DFT results

Task: estimate the r2SCAN with HSE06's shift result for amorphous Ga39Sn32In29 oxide (remark: a learned potential made the glass).
Answer: refractive index at 633 nm 2.025

Q: What does r2SCAN+D3 give for amorphous S$_{80}$Sb$_{13}$Ge$_7$ (remark: a learned potential made the glass)?
A: The theoretical gap without tail states is 1.83 eV.

Q: What does r2SCAN meta-GGA give for amorphous Ga$_2$O$_3$/SnO$_2$-doped ZnO (14.9 mol% Ga$_2$O$_3$ and 8 mol% SnO$_2$) (remark: a learned potential made the glass)?
A: The static dielectric constant is 12.4.

Q: What does r2SCAN+rVV10 give for amorphous Si$_{0.57}$Al$_{0.43}$O$_{1.01}$N$_{0.52}$ (remark: a learned potential made the glass)?
A: The density is 2.920 g/cm³, the Young's modulus is 157 GPa, the mean coordination of the cations is 4.16, the mean bond length is 1.750 Å and the formation energy is -2.34 eV/atom.

Q: What does r2SCAN+rVV10 give for amorphous Hf$_{0.5}$Lu$_{0.39}$Si$_{0.11}$O$_{1.47}$N$_{0.22}$ (remark: a learned potential made the glass)?
A: The density is 8.922 g/cm³, the Young's modulus is 141 GPa, the mean coordination of the cations is 5.94, the mean bond length is 2.134 Å and the formation energy is -3.39 eV/atom.

Q: What does r2SCAN+rVV10 give for amorphous Te$_{35}$Sb$_{33}$Ge$_{32}$ (remark: a learned potential made the glass)?
A: The density is 5.732 g/cm³, the Young's modulus is 30.9 GPa, the mean coordination is 3.07, the mean bond length is 2.740 Å and the formation energy is 0.0886 eV/atom.

Task: estimate the r2SCAN+rVV10 result for amorphous Ge$_{43}$Te$_{38}$Si$_{19}$ (remark: a learned potential made the glass).
Answer: density 4.951 g/cm³, Young's modulus 42.4 GPa, mean coordination 3.24, mean bond length 2.553 Å and formation energy 0.0916 eV/atom

Task: estimate the r2SCAN meta-GGA result for amorphous Si83Zr17 oxynitride with 83% N (remark: a learned potential made the glass).
Answer: static dielectric constant 10.8

Task: estimate the r2SCAN with HSE06's shift result for amorphous Sn64Zr30Zn6 oxide (remark: a learned potential made the glass).
Answer: theoretical Tauc gap 3.31 eV and refractive index at 633 nm 2.066

Task: estimate the r2SCAN+rVV10 result for amorphous Al$_{0.54}$La$_{0.25}$Y$_{0.13}$Hf$_{0.08}$O$_{0.79}$N$_{0.5}$ (remark: a learned potential made the glass).
Answer: density 5.017 g/cm³, Young's modulus 118 GPa, mean coordination of the cations 5.03, mean bond length 2.158 Å and formation energy -2.66 eV/atom

Q: What does r2SCAN+rVV10 give for amorphous Ta$_2$O$_5$-SiO$_2$-HfO$_2$ (35.1 mol% Ta$_2$O$_5$ and 21.6 mol% HfO$_2$, balance SiO$_2$) (remark: a learned potential made the glass)?
A: The density is 6.039 g/cm³, the Young's modulus is 77.7 GPa, the mean coordination of the cations is 5.10, the mean bond length is 1.883 Å and the formation energy is -3.09 eV/atom.

Task: estimate the r2SCAN with HSE06's shift result for amorphous Se$_{55}$Ge$_{28}$Sb$_{17}$ (remark: a learned potential made the glass).
Answer: refractive index at 1550 nm 3.277

Q: What does r2SCAN with HSE06's shift give for amorphous MgO/La$_2$O$_3$-doped HfO$_2$ (10.3 mol% MgO and 2.6 mol% La$_2$O$_3$) (remark: a learned potential made the glass)?
A: The theoretical Tauc gap is 5.42 eV and the refractive index at 633 nm is 2.074.

Task: estimate the r2SCAN meta-GGA result for amorphous Co$_{78}$B$_{14}$W$_8$ (remark: a learned potential made the glass).
Answer: density 9.809 g/cm³, mean coordination 12.2, mean bond length 2.460 Å and formation energy 0.105 eV/atom

Q: What does r2SCAN meta-GGA give for amorphous In$_{0.58}$Ga$_{0.3}$Sn$_{0.12}$O$_{1.56}$ (remark: a learned potential made the glass)?
A: The static dielectric constant is 14.6.

Task: estimate the r2SCAN+rVV10 result for amorphous Ge27Si24Se26Te23 (remark: a learned potential made the glass).
Answer: density 4.367 g/cm³, Young's modulus 30.6 GPa, mean coordination 3.00, mean bond length 2.474 Å and formation energy -0.0695 eV/atom

Task: estimate the r2SCAN meta-GGA result for amorphous Se$_{64}$Ge$_{22}$Te$_{14}$ (remark: a learned potential made the glass).
Answer: static dielectric constant 10.3

Task: estimate the r2SCAN with HSE06's shift result for amorphous Ta$_2$O$_5$-doped HfO$_2$ (6.4 mol% Ta$_2$O$_5$) (remark: a learned potential made the glass).
Answer: theoretical Tauc gap 5.01 eV and refractive index at 633 nm 2.108

Task: estimate the r2SCAN meta-GGA result for amorphous Co$_{0.4}$Fe$_{0.4}$Zr$_{0.2}$ (remark: a learned potential made the glass).
Answer: density 7.839 g/cm³, mean coordination 12.5, mean bond length 2.684 Å and formation energy -0.0221 eV/atom

Task: estimate the r2SCAN with HSE06's shift result for amorphous Ge24Sb20Te56 (remark: a learned potential made the glass; this method failed a lab check: Tauc gap, between like materials).
Answer: theoretical Tauc gap 0.498 eV

Task: estimate the r2SCAN with HSE06's shift result for amorphous Al$_2$O$_3$-SiO$_2$-K$_2$O-B$_2$O$_3$ (22 mol% Al$_2$O$_3$, 19.7 mol% K$_2$O and 15.7 mol% B$_2$O$_3$, balance SiO$_2$) (remark: a learned potential made the glass).
Answer: theoretical Tauc gap 6.26 eV and refractive index at 633 nm 1.495

Q: What does r2SCAN with HSE06's shift give for amorphous Te$_{61}$Sb$_{39}$ (remark: a learned potential made the glass; this method failed a lab check: Tauc gap, between like materials)?
A: The theoretical Tauc gap is 0.599 eV.

Q: What does r2SCAN+rVV10 give for amorphous Nb$_2$O$_5$-TeO$_2$ (47.1 mol% Nb$_2$O$_5$, balance TeO$_2$) (remark: a learned potential made the glass)?
A: The density is 4.737 g/cm³, the Young's modulus is 64.1 GPa, the mean coordination of the cations is 5.05, the mean bond length is 1.958 Å and the formation energy is -2.28 eV/atom.

Task: estimate the r2SCAN+rVV10 result for amorphous Si$_{0.39}$B$_{0.16}$C$_{0.45}$ (2.735 g/cc) (remark: a learned potential made the glass).
Answer: Young's modulus 289 GPa, mean bond length 1.872 Å, formation energy 0.161 eV/atom and pressure -6.3 GPa

Q: What does r2SCAN+rVV10 give for amorphous In$_2$O$_3$-SiO$_2$ (38.7 mol% SiO$_2$, balance In$_2$O$_3$) (remark: a learned potential made the glass)?
A: The density is 5.857 g/cm³, the Young's modulus is 97.4 GPa, the mean coordination of the cations is 5.27, the mean bond length is 2.059 Å and the formation energy is -2.10 eV/atom.

Q: What does r2SCAN with HSE06's shift give for amorphous In39Si26Sn26Zn9 oxide (remark: a learned potential made the glass)?
A: The theoretical Tauc gap is 2.83 eV and the refractive index at 633 nm is 1.917.

Task: estimate the r2SCAN with HSE06's shift result for amorphous Ge24As8Se68 (remark: a learned potential made the glass; this method failed a lab check: Tauc gap, between like materials).
Answer: theoretical Tauc gap 1.73 eV

Q: What does r2SCAN with HSE06's shift give for amorphous Se$_{51}$As$_{33}$Sb$_{16}$ (remark: a learned potential made the glass; this method failed a lab check: Tauc gap, between like materials)?
A: The theoretical Tauc gap is 1.28 eV.

Task: estimate the r2SCAN meta-GGA result for amorphous Hf$_{0.58}$Al$_{0.42}$O$_{0.72}$N$_{0.72}$ (remark: a learned potential made the glass).
Answer: static dielectric constant 18.8

Q: What does r2SCAN with HSE06's shift give for amorphous Te$_{37}$Se$_{28}$Si$_{26}$Ge$_9$ (remark: a learned potential made the glass)?
A: The refractive index at 1550 nm is 2.707.

Q: What does r2SCAN meta-GGA give for amorphous Hf57Al23Zr13La7 oxynitride with 12% N (remark: a learned potential made the glass)?
A: The static dielectric constant is 19.3.

Q: What does r2SCAN meta-GGA give for amorphous ZrO$_2$-TiO$_2$ (33 mol% TiO$_2$, balance ZrO$_2$) (remark: a learned potential made the glass)?
A: The static dielectric constant is 25.4.